First-principles data

BN [F-43m], Ti on B's site, charge -1, spin 1, about Td symmetry, nucleus: Ti with 4 N at 1.89 Å, part of the defect and with the most spin by DD-PBE0 on HSE06 geometries => net spin on the atom (in its Voronoi cell) 1.571 electrons
monoclinic hafnia, Ag_Hf defect, charge +2, spin 1/2, about C1 symmetry, nucleus: Hf with 7 O at 2.01 to 2.28 Å, 2.2 Å from the atom with the most spin, mean of 2 alike by r²SCAN on HSE06 geometries => net spin on the atom (in its Voronoi cell) -0.010 electrons
HZO [Pc, no. 7], W_Hf-La_Hf associate, polar orthorhombic phase, Hf and Zr in alternate (001) planes, charge -2, spin 3/2, about C1 symmetry, nucleus: Zr with 7 O at 2.08 to 2.22 Å, 3.43 Å from the atom with the most spin by PBEsol on HSE06 geometries => net spin on the atom (in its Voronoi cell) 0.016 electrons
4H-silicon carbide [P63mc, no. 186], Ti_Si-Si_C associate, 4H polytype, charge +1, spin 1/2, on the quasi-cubic site of C and the quasi-cubic site of Si, about C3v symmetry, nucleus: Si with 4 C at 1.84 to 1.98 Å and 1 Ti at 2.57 Å, 4.62 Å from the atom with the most spin, mean of 3 alike by HSE06 => net spin on the atom (in its Voronoi cell) 0.015 electrons, net p spin on the atom (in its PAW sphere) 0.009 electrons, net d spin on the atom (in its PAW sphere) 0.002 electrons
disilicon dinitride oxide [Cmc21, no. 36], Cr_Si defect, charge -2, spin 2, about C1 symmetry, nucleus: Cr with 1 O at 1.90 Å and 3 N at 1.97 to 2.10 Å, part of the defect and with the most spin by r²SCAN on HSE06 geometries => net spin on the atom (in its Voronoi cell) 3.561 electrons
hexagonal lanthana, Va_O-Y_La associate, charge +1, spin 1/2, on the O site with 6 La at a mean 2.73 Å, about Cs symmetry, nucleus: Y with 6 O at 2.19 to 2.61 Å, part of the defect, 3.97 Å from the atom with the most spin by HSE06 => net spin on the atom (in its Voronoi cell) 0.106 electrons, net s spin on the atom (in its PAW sphere) 0.004 electrons, net p spin on the atom (in its PAW sphere) 0.017 electrons, net d spin on the atom (in its PAW sphere) 0.024 electrons, net f spin on the atom (in its PAW sphere) 0.002 electrons
diamond (carbon), Va_C-Be_C associate, charge -2, spin 1, about C3v symmetry, nucleus: C with 3 C at 1.51 to 1.52 Å, with the most spin, mean of 3 alike by r²SCAN on HSE06 geometries => net spin on the atom (in its Voronoi cell) 0.481 electrons
diamond-cubic germanium [Fd-3m, no. 227], F_i-Va_Ge associate, at the measured lattice, charge -1, spin 1, about Cs symmetry, nucleus: Ge with 4 Ge at 2.45 to 2.48 Å, 6.68 Å from the atom with the most spin, mean of 2 alike by r²SCAN on HSE06 geometries (remark: the ground state is unsure; probably depends on the cell's size) => net spin on the atom (in its Voronoi cell) 0.024 electrons
beta-gallium(III) oxide [C2/m, no. 12], Ti_Ga-Ca_Ga associate, charge +1, spin 1/2, on the Ga site with 6 O at a mean 2.00 Å and the Ga site with 6 O at a mean 2.00 Å, about C1 symmetry, nucleus: Ca with 6 O at 2.14 to 2.30 Å, part of the defect, 2.3 Å from the atom with the most spin by r²SCAN on HSE06 geometries => net spin on the atom (in its Voronoi cell) -0.003 electrons
c-silicon, Ga_Si-Au_Si associate, charge 0, spin 1, about C3v symmetry, nucleus: Ga with 3 Si at 2.39 Å and 1 Au at 2.66 Å, part of the defect, 2.66 Å from the atom with the most spin by DD-PBE0 on HSE06 geometries (remark: the ground state is unsure) => net spin on the atom (in its Voronoi cell) 0.025 electrons
cubic yttria, Va_Y-Va_O associate, charge 0, spin 1/2, on the Y site with 6 O at a mean 2.28 Å, about C1 symmetry, nucleus: Y with 6 O at 2.21 to 2.36 Å, 2.34 Å from the atom with the most spin by DD-PBE0 on HSE06 geometries (remark: this charge is never the stable one) => net spin on the atom (in its Voronoi cell) -0.007 electrons
monoclinic ZrO2 [P21/c], Ru on Zr's site, charge +1, spin 3/2, about C1 symmetry, nucleus: Zr with 7 O at 2.04 to 2.25 Å, 3.2 Å from the atom with the most spin by HSE06 => net spin on the atom (in its Voronoi cell) 0.002 electrons, net s spin on the atom (in its PAW sphere) 0.003 electrons, net p spin on the atom (in its PAW sphere) 0.001 electrons, net d spin on the atom (in its PAW sphere) -0.001 electrons
zircon-type hafnium orthosilicate, vanadium dopant on a Hf site, charge 0, spin 1/2, about D2d symmetry, nucleus: Hf with 8 O at 2.11 to 2.27 Å, 3.58 Å from the atom with the most spin, mean of 4 alike by HSE06 => net spin on the atom (in its Voronoi cell) 0.000 electrons
alpha-aluminum oxide [R-3c, no. 167], Si_Al-Ga_Al associate, charge 0, spin 1/2, about C3 symmetry, nucleus: Si with 6 O at 1.81 to 1.82 Å, part of the defect, 2.9 Å from the atom with the most spin by PBEsol on HSE06 geometries (remark: this charge is never the stable one) => net spin on the atom (in its Voronoi cell) 0.000 electrons
α-quartz silicon dioxide [P3221, no. 154], Cu_i-Sn_Si associate, charge 0, spin 1/2, about C1 symmetry, nucleus: Cu with 3 O at 1.97 to 2.05 Å, part of the defect, 3.0 Å from the atom with the most spin by DD-PBE0 on HSE06 geometries (remark: this charge is never the stable one) => net spin on the atom (in its Voronoi cell) 0.006 electrons
wurtzite aluminum nitride, Mn_Al defect, charge +1, spin 3/2, about Cs symmetry, nucleus: Mn with 4 N at 1.87 to 1.90 Å, part of the defect and with the most spin by HSE06 => net spin on the atom (in its Voronoi cell) 3.057 electrons, net s spin on the atom (in its PAW sphere) 0.020 electrons, net p spin on the atom (in its PAW sphere) 0.024 electrons, net d spin on the atom (in its PAW sphere) 2.964 electrons